{"formula": "Pt2RhHf2MgSb3", "sg": "P3m1", "xc": "r2SCAN", "shear modulus G [GPa]": 59, "Young's modulus E [GPa]": 154}
{"formula": "HfSiTe (hafnium silicon telluride)", "sg": "P4/nmm", "xc": "r2SCAN", "shear modulus G [GPa]": 33, "Young's modulus E [GPa]": 79}